r²SCAN predicts that Y2TaN3O (Immm) has an atomic volume of 13.6 Å^3/atom.